Simulation summary

[r2SCAN] Cs3Pb2P7O21 in P-1: mean Cs Bader volume = 36.6 Å^3, mean Pb Bader volume = 22.2 Å^3, mean P Bader volume = 3.0 Å^3, mean O Bader volume = 17.3 Å^3
[r²SCAN+rVV10] K₂EuP₂S₇ in C2, no. 5: mean K Bader volume = 21.5 Å^3, mean Eu Bader volume = 18.2 Å^3, mean P Bader volume = 10.1 Å^3, mean S Bader volume = 31.5 Å^3
[r2SCAN] SnP4O12 in Pbcn: mean Sn Bader volume = 9.4 Å^3, mean P Bader volume = 2.9 Å^3, mean O Bader volume = 17.0 Å^3
[r2SCAN] TiPdCuGa in F-43m: mean Ti Bader volume = 9.9 Å^3, mean Pd Bader volume = 18.8 Å^3, mean Cu Bader volume = 13.8 Å^3, mean Ga Bader volume = 14.0 Å^3
[r2SCAN] cubic Ba₂BiTaO₆ in Fm-3m, no. 225: mean Ba Bader volume = 24.0 Å^3, mean Bi Bader volume = 16.3 Å^3, mean Ta Bader volume = 8.8 Å^3, mean O Bader volume = 14.4 Å^3
[r²SCAN+rVV10] Rh3TeBr7 in P3m1: mean Rh Bader volume = 15.4 Å^3, mean Te Bader volume = 29.2 Å^3, mean Br Bader volume = 29.7 Å^3
[r2SCAN] SrCo₂AsP in I4mm, no. 107: mean Sr Bader volume = 18.3 Å^3, mean Co Bader volume = 12.4 Å^3, mean As Bader volume = 22.9 Å^3, mean P Bader volume = 20.4 Å^3
[r2SCAN] PdPtAgZn in P4mm, no. 99: mean Pd Bader volume = 16.4 Å^3, mean Pt Bader volume = 18.1 Å^3, mean Ag Bader volume = 15.5 Å^3, mean Zn Bader volume = 10.2 Å^3